Within r2SCAN+rVV10, Hf₂S₆Th (P3̄1m, no. 162) is found to have a shear modulus of 20 GPa and a Young's modulus of 51 GPa.